DFT results

When C42H22O2N6S8 in P-1 (gap: HSE06, wavelength: 589, thickness: 500) is calculated with r2SCAN with independent particles and HSE06's gap, the absorption coefficient at 589 nm is 2.94 per μm, the limiting solar efficiency of a film 500 nm thick is 15.4 % and the electronic permittivity by independent particles is 5.10.
When the lithium nickel manganese oxide Li₂Ni₅MnO₈ in P4₁22, No. 91 is calculated with r2SCAN+U, the shear modulus is 96 GPa and the Young's modulus is 243 GPa.
When GaZr3N5 in Cmc21 is calculated with DFT (r2SCAN), the formation energy is -1.5 eV/atom.
We ran r2SCAN+U on the titanium rhenium oxide Ti₅ReO₁₂ in P2/c, No. 13 and found that its shear modulus is 61 GPa and its Young's modulus is 164 GPa.
When orthorhombic perovskite FeTbO₃ is calculated with hybrid DFT (HSE06) (remark: 4f levels left out), the computed band gap is 3.6 eV.
We ran DFT (r2SCAN) on Fe₂CoGeTe₂ in R3m, No. 160 and found that its density is 6.73 g/cm³, its energy above competing phases is 48 meV/atom, its cohesive energy is 3.85 eV/atom and its states at Fermi level is 0.32 per eV per atom.
We ran DFT (r2SCAN) on the strontium ruthenium oxide Sr₃RuO₅ in P4/nbm, No. 125 (remark: the magnetic order is undecided) and found that its largest atomic moment is 1.10 μB, its magnetisation is 0.18 T, its size of the spin polarisation at Fermi level is 100 % and its lead of parallel spins over the best other order is 0.0 meV per magnetic atom.
When intermetallic TiMo₄Ga₂ in P2/c, No. 13 is calculated with DFT (r2SCAN), the volume is 15 Å³/atom.
We ran r2SCAN+rVV10 on the (20-3) surface of SbAs3Te6 in P21/m and found that its surface energy is 0.2 J/m2.
When AgTaSb2Te6 in P-1 is calculated with r2SCAN+rVV10, the computed band gap is 0.0 eV.
We ran hybrid DFT (HSE06) on BeAl2GeO6 in Pna21 (no spin) and found that its volume is 8 Å³/atom.
We ran DFT (r2SCAN) on the lithium calcium manganese phosphide LiCa₂Mn₂P₃ in Cmcm, No. 63 and found that its formation energy is -1.0 eV/atom.
We ran r2SCAN+D4 on Te in R-3m and found that its magnetic moment is 0.0 μB/atom.
When Ba2Cu2Se3 in Pbam is calculated with DFT (r2SCAN), the density is 5.77 g/cm³, the energy above competing phases is 21 meV/atom and the cohesive energy is 4.19 eV/atom.
We ran DFT (r2SCAN) on the yttrium tungsten nitride YWN₃ in Pnma, No. 62 (without spin polarization) and found that its volume is 15 Å³/atom.
We ran DFT (r2SCAN) on ZnSeI4 in I-4 and found that its volume is 38 Å³/atom.
We ran HSE06, with r2SCAN's spin-orbit correction on zincblende ZnTe and found that its computed band gap in the cell is 2.16 eV. Experiment gives ZnTe (F-43m) a band gap of 2.26 eV (bulk).
When the copper nickel oxide Cu₃NiO₅ in P1̄, No. 2 is calculated with hybrid DFT (HSE06), the computed least direct gap is 1.15 eV and the density is 6.10 g/cm³.
When Cu3TcO4 in P-43m is calculated with r2SCAN+U, the formation energy is -0.9 eV/atom.
We ran GW (G0W0 from r2SCAN) on Ca₃B₂O₆ in R3̄c, No. 167 and found that its computed band gap is 7.9 eV.
We ran r2SCAN+rVV10 on the nickel titanium telluride NiTi₂Te₅ in C2/m, No. 12 and found that its formation energy is -0.6 eV/atom.
We ran r2SCAN+rVV10 on the tin iridium oxide SnIr₂O₇ in P4₂/mmc, No. 131 and found that its largest atomic moment is 0.53 μB, its magnetisation is 0.00 T, its size of the spin polarisation at Fermi level is 0.00 % and its lead of parallel spins over the best other order is -15 meV per magnetic atom.
We ran DFT (r2SCAN) on the molybdenum rhenium carbide MoRe₄C₃ in P6̄m2, No. 187 and found that its formation energy is -0.1 eV/atom.
We ran r2SCAN+U on CuNiFeSnO5 in Pmn21 and found that its shear modulus is 52 GPa and its Young's modulus is 141 GPa.
When the silver vanadium oxide AgV₂O₅ in P2₁/c, No. 14 is calculated with r2SCAN+U, the formation energy is -2.0 eV/atom.
When the molybdenum cobalt arsenide Mo₂CoAs₃ in Immm, No. 71 is calculated with r2SCAN+rVV10, the magnetic moment is 0.0 μB/atom.
When double perovskite WMnBa₂O₆ is calculated with r2SCAN+U, the density is 7.28 g/cm³ and the energy above competing phases is -59 meV/atom.
When the barium palladium aluminum oxide BaPdAl₂O₅ in Cmcm, No. 63 is calculated with DFT (r2SCAN), the density is 5.24 g/cm³, the energy above competing phases is 84 meV/atom and the cohesive energy is 5.69 eV/atom.
When GaFe₃Ni₂Mg₃O₁₁ in R3m, No. 160 is calculated with r2SCAN+U, the magnetic moment is 0.0 μB/atom.
We ran DFT (r2SCAN) on the lithium iron nitride Li₃FeN₂ in Pmna, No. 53 and found that its formation energy is -0.5 eV/atom.
We ran r2SCAN+DMFT at 600 K with J = 0.95 eV and a fixed double counting on the hafnium manganese aluminum carbide Hf₂Mn₄Al₃C₃ in Cmcm, No. 63 (j: 0.95, double counting: fixed, bands: r2scan, kelvin: 600) and found that its magnetic ions' share of the states at the poorer edge of the gap by DMFT, taken as 0 if there is no gap or a wide band sets it is 0.00 %.
We ran DFT (r2SCAN) on the (101̄4) ordered ScAs₀.₅P₀.₅ surface in R3̄m, No. 166 and found that its work function is 4.4 eV.